{"compound": "aqueous oxidation of the Si-B bond of Si(OH)3-BH3⁻ (a cluster model of boron-doped silicon) by HO2⁻", "system": "3 further explicit waters, etchant at 1 mol/L, one-step oxidation", "method": "LC-ωPBE-D3(BJ)/SMD//B3LYP-D4", "remark": "this method missed its lab check; continuum solvation is poor at so high a charge", "Gibbs free energy barrier at 25 °C (largest rise from the reactants or any preceding minimum) [kJ mol⁻¹]": 107.8, "base-10 logarithm of the per-bond Eyring rate in s⁻¹ at 25 °C and an etchant concentration of 1 mol L⁻¹": -6.1}
{"compound": "aqueous cleavage of the Si-Si bond of SiH-Si at a corner of a ten-atom cage cut from silicon and capped with H, as on a (111) face (a cluster model of silicon) by acid hydrolysis with H3O⁺", "system": "3 further explicit waters, etchant at 1 mol/L, direct path with no adduct", "method": "ωB97M-V/SMD//B3LYP-D4", "remark": "this method missed its lab check; probably too high, as the hydronium must stay beside the bond", "Gibbs free energy barrier at 25 °C (largest rise from the reactants or any preceding minimum) [kJ mol⁻¹]": 194.2, "base-10 logarithm of the per-bond Eyring rate in s⁻¹ at 25 °C and an etchant concentration of 1 mol L⁻¹": -21.2, "log_10 of the per-bond second-order Eyring rate constant (M⁻¹ s⁻¹) at 25 °C in the dilute limit": -21.2}
{"compound": "aqueous-phase scission of the silicon–nitrogen bond in Si(CH2SiH3)(OH)2-NHSiH3 (a molecular model for SiCN) by the H2F3⁻ ion", "system": "3 further explicit waters, etchant at 1 mol/L, associative path", "method": "r2SCAN-D4/SMD//B3LYP-D4", "remark": "this method missed its lab check; ωB97M-V's Si-N barriers are far below those from measured etch rates", "Gibbs free energy barrier at 25 °C (largest rise from the reactants or any preceding minimum) [kJ mol⁻¹]": 46.0, "base-10 logarithm of the per-bond Eyring rate in s⁻¹ at 25 °C and an etchant concentration of 1 mol L⁻¹": 4.7}
{"compound": "aqueous-phase oxidation of SiF3-SnH3 (a cluster representing SiGeSn) at the Si-Sn bond by the HO2⁻ ion", "system": "3 further explicit waters, etchant at 1 mol/L, a third alternative to the lowest path found, multistep oxidation", "method": "r2SCAN-D4/SMD//B3LYP-D4", "remark": "this method missed its lab check; rough, as a constrained structure stands in for a saddle", "Gibbs free energy barrier at 25 °C (largest rise from the reactants or any preceding minimum) [kJ mol⁻¹]": 29.4}
{"compound": "aqueous cleavage of the Si-H bond of Si(CH3)3-H (a cluster model of hydrogen-rich SiC or SiCO) by F⁻", "system": "3 further explicit waters, etchant at 1 mol/L, an alternative to the lowest path found, associative path", "method": "ωB97M-V/C-PCM//B3LYP-D4", "remark": "this method missed its lab check", "Gibbs free energy barrier at 25 °C (largest rise from the reactants or any preceding minimum) [kJ mol⁻¹]": 114.3}
{"compound": "the aqueous cleavage of the Si-N bond of Si(OH)F2-NHSiH3 (a cluster model of silicon nitride) by HF with HCl", "system": "3 further explicit waters, etchant at 1 mol/L, its parts already together, an alternative to the lowest path found, associative path", "method": "DLPNO-CCSD(T)/CBS//B3LYP-D4 plus ωB97M-V/SMD solvation", "remark": "this method missed its lab check; rough, as a constrained structure stands in for a saddle; ωB97M-V's Si-N barriers are far below those from measured etch rates", "Gibbs free energy barrier at 25 °C (largest rise from the reactants or any preceding minimum) [kJ mol⁻¹]": 48.4}
{"compound": "NH3-assisted hydrolysis of the Si–N bond in the silicon nitride cluster model Si(OH)2F-NHSiH3 in aqueous solution", "system": "3 further explicit waters, etchant at 1 mol/L, an alternative to the lowest path found, associative path", "method": "PBE0-D3(BJ)/SMD//B3LYP-D4", "remark": "this method missed its lab check; a structure keeps a stray imaginary mode; ωB97M-V's Si-N barriers are far below those from measured etch rates", "Gibbs free energy barrier at 25 °C (largest rise from the reactants or any preceding minimum) [kJ mol⁻¹]": 41.1}
{"compound": "hydrolysis of the Si–F bond in Si(SiH3)3–F (a cluster model of halogen-etched silicon) in aqueous solution", "system": "6 further explicit waters, in pure water, associative path", "method": "ωB97M-V/C-PCM//B3LYP-D4", "remark": "this method missed its lab check; rough, as its top isn't a saddle", "Gibbs free energy barrier at 25 °C (largest rise from the reactants or any preceding minimum) [kJ mol⁻¹]": 80.3, "log₁₀(k_TST/s⁻¹) per bond (pure H₂O, 25 °C)": -1.3}
{"compound": "aqueous-phase scission of the silicon–oxygen bond in SiF3-OSiF3 (a molecular model for SiO2) by H3PO4", "system": "3 further explicit waters, etchant at 1 mol/L, an alternative to the lowest path found, associative path", "method": "r2SCAN-D4/SMD//B3LYP-D4", "remark": "this method missed its lab check", "Gibbs free energy barrier at 25 °C (largest rise from the reactants or any preceding minimum) [kJ mol⁻¹]": 42.7}
{"compound": "Si-N bond breaking by HF(aq) plus H3O⁺(aq) in SiCN modeled as a SiF3-N(CH3)SiH3 cluster", "system": "3 further explicit waters, etchant at 1 mol/L, its parts already together, associative path", "method": "PBE0-D3(BJ)/SMD//B3LYP-D4", "remark": "this method missed its lab check; rough, as its top isn't a saddle; ωB97M-V's Si-N barriers are far below those from measured etch rates", "activation free energy at 25 °C (largest rise from the reactants or any earlier minimum, on or off the pathway) [kJ mol⁻¹]": 56.1, "lg(k/s⁻¹) per bond from Eyring theory at 25 °C and c(preassociated etchant) = 1 mol/L": 3.0}
{"compound": "the aqueous cleavage of the Si-O bond of Si(OH)2-O in the ring Si(OH)2O(SiH2O) (a cluster model of strained SiO2) by HF with HCl", "system": "3 further explicit waters, etchant at 1 mol/L, its parts already together, associative path", "method": "ωB97M-V/SMD//B3LYP-D4", "remark": "this method missed its lab check", "Gibbs free energy barrier at 25 °C (largest rise from the reactants or any preceding minimum) [kJ mol⁻¹]": 27.4, "lg(k/s⁻¹) per bond from Eyring theory at 25 °C and c(preassociated etchant) = 1 mol/L": 8.0}
{"compound": "cleavage of the Si–C bond in Si(OSiH3)(OH)2-CH3, a molecular model of low-k organosilicate glass, by aqueous H3PO4", "system": "3 further explicit waters, etchant at 1 mol/L, direct path with no adduct", "method": "ωB97M-V/C-PCM//B3LYP-D4", "remark": "this method missed its lab check; a lower path may exist", "Gibbs free energy barrier at 25 °C (largest rise from the reactants or any preceding minimum) [kJ mol⁻¹]": 182.8, "base-10 logarithm of the per-bond Eyring rate in s⁻¹ at 25 °C and an etchant concentration of 1 mol L⁻¹": -19.2}
{"compound": "wet chemical oxidation of the Ga-P bond in GaP (cluster model Ga(OH)2(H2O)-PH2) by aqueous H2O2", "system": "3 further explicit waters, etchant at 1 mol/L, multistep oxidation", "method": "LC-ωPBE-D3(BJ)/SMD//B3LYP-D4", "remark": "this method missed its lab check; the metal has fewer neighbors than in many solids, so may react far more easily than its film; the metal may hold too few waters; ωB97M-V's barriers on metals are below measured ones", "Gibbs free energy barrier at 25 °C (largest rise from the reactants or any preceding minimum) [kJ mol⁻¹]": 120.8, "base-10 logarithm of the per-bond Eyring rate in s⁻¹ at 25 °C and an etchant concentration of 1 mol L⁻¹": -8.4}
{"compound": "HF-promoted aqueous-phase hydrolysis of the Si-O linkage in the Si(OSiH3)3-OH cluster representing SiO2", "system": "3 further explicit waters, etchant at 1 mol/L, an alternative to the lowest path found, associative path", "method": "LC-ωPBE-D3(BJ)/SMD//B3LYP-D4", "remark": "this method missed its lab check", "Gibbs free energy barrier at 25 °C (largest rise from the reactants or any preceding minimum) [kJ mol⁻¹]": 82.6}
{"compound": "wet-etch step in which aqueous F⁻ breaks the Ge-O bond of Ge(OH)3-OSiH3 (cluster model for SiGe oxide)", "system": "1 further explicit water, etchant at 1 mol/L, associative path", "method": "r2SCAN-D4/SMD//B3LYP-D4", "remark": "this method missed its lab check; with so few waters the barrier may be far off", "Gibbs free energy barrier at 25 °C (largest rise from the reactants or any preceding minimum) [kJ mol⁻¹]": 53.1, "base-10 logarithm of the per-bond Eyring rate in s⁻¹ at 25 °C and an etchant concentration of 1 mol L⁻¹": 3.5}
{"compound": "the aqueous cleavage of the Si-O bond of SiH(SiH3)2-OH (a cluster model of silicon) by water", "system": "3 further explicit waters, in pure water, associative path", "method": "DLPNO-CCSD(T)/CBS//B3LYP-D4 plus ωB97M-V/SMD solvation", "remark": "this method missed its lab check", "Gibbs free energy barrier at 25 °C (largest rise from the reactants or any preceding minimum) [kJ mol⁻¹]": 106.8, "log₁₀(k_TST/s⁻¹) per bond (pure H₂O, 25 °C)": -5.9}